DFT results

Ta substituting for Cu at the (101)[010] symmetric tilt grain boundary in θ-CuAl2, one solute atom per 0.92 nm² by GGA-PBEsol (remark: not checked against measurements; a lower structure of the clean boundary exists) => solute-induced change in the work of separation per solute atom in the Rice-Wang model, lowest-energy site on either fracture surface (negative = embrittling) -0.18 eV
bare (110) surface of rutile SnO₂, surface Sn atom (bonded to 5 O; 1.6 Å below the surface's top heavy atom; one of 6 alike) by r2SCAN ΔSCF on r2SCAN+rVV10 geometries (remark: its lab check passed, but had no case like this; less sure, as electrons probably drifted into a level that the hole pulls down) => Sn 3d5/2 chemical shift referenced to the substrate's own Sn 3d5/2 line 0.83 eV, final-state (screening) contribution to the Sn 3d5/2 binding energy shift from the substrate line 0.05 eV
wurtzite GaN co-doped with Mg (4.17% of cation sites) and Ti (4.17% of cation sites), unstressed single-domain crystal, disorder represented by a single Ga₄₄Mg₂Ti₂N₄₈ quasirandom cell by DFT-LDA (remark: the same calculation in r2SCAN+rVV10 missed its lab check) => piezo coefficient d33 3.3 pm/V, piezo coefficient d31 -1.6 pm/V, piezo coefficient d15 -3.4 pm/V, effective piezoelectric coefficient d33,f of a clamped film along c 2.34 pm/V
BF3 adsorbed on bare amorphous InGaZnO4, coverage 0.86 per nm², intact by r2SCAN+rVV10 (remark: one small patch, and a learned potential made the glass) => surface deformation energy 0.51 eV, E_def(adsorbate) 2.16 eV, ΔE_int of the deformed adsorbate and slab -4.57 eV, non-local dispersion part of the adsorption energy -0.17 eV, change in zero-point vibrational energy on adsorption 0.02 eV, harmonic wavenumber of the highest-frequency adsorbate mode 1300 cm^-1
CH₃CH₂CH₃* → CH₃CHCH₃* + H* on the Si-terminated C54-TiSi₂(111) surface by RPBE//rev-vdW-DF2 (remark: the reactant is unbound in this method, so this means little) => forward barrier E_a,fwd, referenced to the adsorbed reactant 1.83 eV
wurtzite Al0.67Sc0.33N with In on 4.17% of the cation sites, stress-free, one quasi-random Al30Sc16In2N48 cell by r²SCAN (remark: the same calculation in r2SCAN+rVV10 missed its lab check) => electronic dielectric constant in the basal plane 5.03, out-of-plane optical dielectric constant (parallel to c) 5.29
reaction Al(CH3CH(CH2)CH3)(EtCp)* → Al(EtCp)* + CH3CH(CH2)CH3* on Al/Ni-terminated NiAl(110) by RPBE//rev-vdW-DF2 (remark: this method puts whole depositions too far uphill) => ΔE_rxn (species adsorbed separately) -0.27 eV
interstitial O in amorphous In-Ga-Zn oxide (In:Ga:Zn = 2:1:2), charge -1, with O bonded to Ga at 1.89 Å, Zn at 1.98 Å, Ga at 2.02 Å by r²SCAN (remark: a learned potential made the glass) => QTAIM charge of that O atom -1.17 e
θ-aluminum(III) oxide (C2/m), oxygen vacancy (V_O), +1 charge state, spin-1/2, at the O site with 3 Al neighbors at an average distance of 1.83 Å, near-Cs symmetry by DD-PBE0 on HSE06 geometries (remark: this charge is never the stable one) => N↑ − N↓ summed over all Al atoms 0.69 electrons, N↑ − N↓ summed over all O atoms 0.31 electrons
trimolybdenum silicide (Pm3̄n), (211) facet, outer planes as cut: Mo2/Mo2Si2/Mo2/Mo2 at depths of 0.0/0.5/1.0/2.0 Å by optB88-vdW//rev-vdW-DF2 (remark: not checked against measurements) => WF 4.51 eV
dissociation step BN(a) → B(a) + N(a) on Ni₂Si(100) (δ phase, Ni termination, b < a < c) by harmonic transition-state theory on rev-vdW-DF2 (remark: this method missed its lab check on barriers; the saddle has no imaginary mode on a rigid slab; the surface itself rearranges) => log₁₀ of the forward rate constant k_f (s⁻¹) at 200 °C -7.0, log₁₀ of the forward rate constant k_f (s⁻¹) at 300 °C -3.6, log₁₀ of the forward rate constant k_f (s⁻¹) at 400 °C -1.1, log10(k_rev/s⁻¹) at 300 °C, per site at unit coverages 6.9
CO on W(110), surface cell area 1.14 nm² by RPBE//rev-vdW-DF2 (remark: at best metastable in rev-vdW-DF2; a forced packing, past saturation) => mean energy of adsorption per adsorbed species at 18.4 nm⁻² (more negative = stronger binding, zero = unbound) -0.12 eV
gaseous InMe(CF3), name: methyl(trifluoromethyl)indium by ωB97M-V//ωB97X-D3(BJ) => hole-orbital RMS radius (vertical ionisation) 2.0 Å
Li₂MgTl (Fm3̄m) by PBEsol + Boltzmann transport with electron-phonon scattering (remark: the same calculation in r2SCAN missed its lab check) => electron-phonon resistivity ρ_e-ph at T = 295 K 10.9 μΩ·cm, phonon-limited electron mean free path at 295 K, calculated as ρλ divided by the phonon-limited resistivity 10.3 nm
gaseous CHCl3 by PBE0-D3(BJ) => dipole moment 1.05 D, E(HOMO) -8.89 eV, calculated HOMO/LUMO gap, ΔE_H-L 7.85 eV, vibrational zero-point energy 52.5 kJ mol⁻¹, S° at T = 298 K 296 J/(mol K), wavenumber of the strongest IR-active mode in the harmonic approximation 778 cm^-1
reaction Rh(EtCp)(cod)(g) + 9/2 CH3CH(CH3)OH(g) → Rh(s) + 9/2 CH3C(CH3)O(g) + 15/2 C2H4(g), cod: 1,5-cyclooctadiene by rev-vdW-DF2 (remark: this method missed its lab check, putting depositions too far uphill) => ZPE-uncorrected reaction energy (electronic energies only) 5.96 eV, reaction free energy at 200 °C with each gas at 1 bar -0.61 eV, reaction free energy at 300 °C with each gas at 1 bar -1.81 eV, reaction free energy at 400 °C with each gas at 1 bar -3.01 eV
Pca2_1 ZrO₂ (101) slab in vacuum (4 cation layers), 3 adsorbed H₂O per face in a 37 Å² cell, negative face given 1 H⁺ taken from the positive face, polar direction c by r2SCAN+rVV10 (remark: not checked against measurements) => surface energy γ (mean of both faces, relative to the crystal and free H2O at 0 K) -0.11 J m-2, energy above the monoclinic bulk (space group P21/c), with H₂O referenced to the free molecule at 0 K -29.3 meV per cation, energy of the parent bulk crystal relative to the bulk monoclinic (P21/c) phase 34.8 meV per cation, total adsorption energy E_ads of H₂O per cell, referenced to the clean film (negative = exothermic) -9.626 eV
amorphous hydrogenated silicon carbide (a-SiC:H) containing 42 at.% hydrogen (Si₄₀C₄₄H₆₀ model), one N2 molecule, diffusion bottleneck in one simulation cell, ring of 9 Si + 9 C, center 1.45 Å from the nearest unperturbed host atom, closest contact d(N–H) = 1.95 Å by transition-state theory on r2SCAN+rVV10 (remark: not checked against measurements; the glass is a bond-switching model; uncertain by an order of magnitude or more; a real film may be far more permeable) => log₁₀[P/(mol m⁻¹ s⁻¹ Pa⁻¹)] (that cell, dilute gas, 25 °C) -51.4, log₁₀[P/(mol m⁻¹ s⁻¹ Pa⁻¹)] (that cell, dilute gas, 200 °C) -38.1, log₁₀[P/(mol m⁻¹ s⁻¹ Pa⁻¹)] (that cell, dilute gas, 400 °C) -31.4
gaseous SnMe3(NSi2H6), name: (disilylamido)trimethyltin by binary-encounter-Bethe (BEB) theory on Hartree-Fock orbitals with an ωB97M-V threshold (remark: not checked against measurements) => maximum total electron-impact ionization cross section 22.4 Å², E(σ_max) for electron-impact ionization 68 eV
an isolated pair of neutral Li and V atoms, lowest electronic state found, relative to the separate atoms by scalar-relativistic ωB97M-V (remark: not checked against measurements) => interaction potential at an internuclear distance of 0.3 Å 694.4 eV, interaction potential at an internuclear distance of 0.35 Å 475.4 eV, interaction potential at an internuclear distance of 0.4 Å 336.0 eV, interaction potential at an internuclear distance of 0.45 Å 244.9 eV, interaction potential at an internuclear distance of 0.5 Å 183.7 eV, interaction potential at an internuclear distance of 0.6 Å 110.4 eV
the intermediate in the aqueous cleavage of the Si-O bond of Si(NH2)3-OSiH3 (a cluster model of silicon oxynitride) by OH⁻, 3 further explicit waters, etchant at 1 mol/L, associative path; at this point: adduct by ωB97M-V/SMD//B3LYP-D4 => Wiberg bond index (WBI) for the Si-O bond to the departing group 0.50, IAO net charge q(Si) of the central atom 1.73 e, IAO partial charge of the leaving oxygen atom -1.04 e
sublimation 1/2 Mn2(C4H14NSi2)4(s) → MnC8H28N2Si4(g) (C4H14NSi2 has SMILES C[SiH](C)[N-][SiH](C)C), P1̄ molecular crystal with 1 formula unit in the primitive unit cell by r2SCAN+rVV10//rev-vdW-DF2 (remark: the same calculation in rev-vdW-DF2 missed its lab check on differences between like compounds; the crystal's bond lengths may be wrong, to judge by measurements) => sublimation energy excluding zero-point and thermal contributions 183.6 kJ mol⁻¹, enthalpy of sublimation at 298 K, estimated as the static sublimation energy minus 2RT 178.6 kJ mol⁻¹
process SO₂H₂(g) + e⁻ → HSO₂⁺(g, rearranged) + H(g) + 2e⁻ by r2SCAN-D4//ωB97X-D3(BJ) (remark: not checked against measurements) => thermodynamic energy threshold E_thr at 0 K 10.94 eV
clean AlN(101̄0) surface with an adsorbed Ir_2 cluster, non-reacted adsorption configuration by rev-vdW-DF2 (remark: the same calculation in r2SCAN+rVV10 missed its lab check) => energy of the heaped or upright form less the flat-lying form 1.63 eV
SiBr₃CH₃* → SiBr₃* + CH₃* on Si-terminated NbSi₂(101̄2) by r2SCAN+rVV10//rev-vdW-DF2 (remark: the same calculation in rev-vdW-DF2 missed its lab check; only an estimate, as no saddle converged; further bonds break past the saddle) => forward barrier E_a,fwd, referenced to the adsorbed reactant 1.53 eV, transition-state energy referenced to the vapour-phase reactant 1.02 eV
an isolated pair of neutral Ca and Ba atoms, lowest electronic state found, classical scattering by the repulsive part of the potential, by centre-of-mass energy by scalar-relativistic LDA (remark: not checked against measurements; the basis may hold a barely bound electron too tightly) => diffusion cross-section Q⁽¹⁾ at E = 1000 eV 1.47 Å², diffusion cross-section Q⁽¹⁾ at E = 3000 eV 0.737 Å²
Y–Ga co-doped polar o-phase Hf₀.₅Zr₀.₅O₂ (Pca2_1) with Y on 6.25% and Ga on 6.25% of cation sites, compensated by vacancies on 3.12% of O sites, unstressed, one Hf₁₄Zr₁₄Y₂Ga₂O₆₂ SQS, uniform polarization inversion, SA-type oxygen displacement across the cation planes, Pbcm structure on the path by HSE06 on r2SCAN+rVV10 geometries => calculated bandgap energy (at the transition state) 5.18 eV
dipolar dissociation (DD) channel e⁻ + MoO₃ → O⁻ + [MoO₂]⁺ + e⁻ (gas phase) by CCSD(T)//ωB97X-D3(BJ) (remark: not checked against measurements; some of this molecule's thresholds have a large triples correction) => thermodynamic energy threshold E_thr at 0 K 13.05 eV
dissociative electron capture by gaseous CrI₃ to give CrI₂ + I⁻ by ωB97M-V//ωB97X-D3(BJ) (remark: not checked against measurements) => thermodynamic energy threshold E_thr at 0 K -1.65 eV
rhodium aluminide (Pm3̄m), free-standing 1.83 nm diameter [110] nanowire, 84-atom Al₄₂Rh₄₂ repeat unit, axial transport at 300 K by r²SCAN (remark: not checked against measurements; the k-mesh may miscount a channel) => ballistic conductance G_b with E_F shifted by -0.2 eV 9.34 G₀, ballistic conductance G_b with E_F shifted by -0.1 eV 8.91 G₀, ballistic conductance G_b with E_F shifted by +0.1 eV 11.8 G₀, ballistic conductance G_b with E_F shifted by +0.2 eV 12.0 G₀
clean W-terminated WC(0001) surface with an adsorbed Co_2 cluster, most stable configuration found, no reaction with the surface by r2SCAN+rVV10 (remark: this method missed its lab check; the reference is hcp Co, though this method puts fcc lower) => energy per metal atom referenced to the bulk phase of the metal 0.53 eV
model structure 2 for the SiO₂-on-Si(001) system, Si atom (bonded to 1 O at 1.65 Å and 3 Si at 2.32 to 2.41 Å; 4.0 Å from the defect's centre; 2.7 Å into the Si from the interface) at a regular Si-Si bond with added H (charge -1; 1.6 Å into the Si from the interface) in a stack by HSE (remark: one small model of the interface) => IAO partial charge on Si in the ground state 0.60 e